Task: estimate the r²SCAN result for a Zn atom (bonded to 4 O; 3.50 Å from the defect) at an O vacancy holding one H (charge -1; as H on metal; the missing O was bonded to 1 In, 1 Ga and 1 Zn; nearest metals Ga at 1.5 Å, Zn at 1.9 Å, In at 2.0 Å, Zn at 3.4 Å and Zn at 3.7 Å) in amorphous In-Ga-Zn oxide (In:Ga:Zn = 2:1:2) (remark: not checked against measurements; a learned potential made the glass; it may ionize in a larger cell; metals trap two of the electrons, and in HSE06 such forms are almost never as stable as charge +1; without the cell's charged background, about 0.2 eV higher per unit of positive charge; with the core hole its sign may differ).
Answer: ΔEB(Zn 1s, initial state) with respect to the pristine-film Zn average 0.26 eV and defect-induced initial-state shift in the Zn 1s binding energy of the same atom 0.15 eV

Task: estimate the r²SCAN result for a Zn atom (bonded to 4 O; 2.64 Å from the defect) at interstitial H (charge -1; as a hydroxyl; nearest metals Zn at 2.5 Å, Zn at 2.6 Å, Zn at 2.7 Å, Zn at 2.7 Å and Zn at 2.8 Å) in indium zinc oxide (amorphous, 1 In per 3 Zn) (remark: not checked against measurements; a learned potential made the glass; it may ionize in a larger cell; metals trap two of the electrons, and in HSE06 such forms are almost never as stable as charge +1; includes a lasting rearrangement of the glass; without the cell's charged background, about 0.2 eV higher per unit of positive charge; with the core hole its sign may differ).
Answer: ΔEB(Zn 1s, initial state) with respect to the pristine-film Zn average -0.02 eV and defect-induced initial-state shift in the Zn 1s binding energy of the same atom 0.02 eV